At the HSE06@PBE level, the (11-20) surface of MgZnO2 (R-3m) (9.0 Å film) shows a valence band maximum below the vacuum level of 6.21 eV.